{"formula": "ZrGeSi", "sg": "Fdd2", "case": "(010) surface", "xc": "r²SCAN", "work function φ [eV]": 3.43}
{"formula": "GaAsO4(1 1 0)", "sg": "#20", "xc": "r2SCAN+rVV10", "remark": "about 0.4 eV more on a face of like energy", "semilocal ionization energy [eV]": 9.09, "electron affinity (semilocal DFT) [eV]": 5.01}
{"formula": "Li3In3Rh4F24", "sg": "R-3", "xc": "GGA-PBEsol", "ρ [g cm⁻³]": 5.02}
{"formula": "Nb2Mn4Si5", "sg": "Ibam", "case": "(100) surface", "xc": "r²SCAN", "remark": "on (100), next to Mn and Nb", "energy of dissociatively adsorbed NH3 with adjacent fragments, using the r²SCAN functional [eV]": -0.59}